Simulation summary

When the (100) surface of Sc6Ti21C26 in Fm-3m is calculated with DFT (r2SCAN), the surface energy per unit area is 1.63 J/m^2.
When the (110) surface of Tl4TiO4 in P42/n is calculated with r²SCAN+rVV10, the surface energy per unit area is 0.28 J/m^2.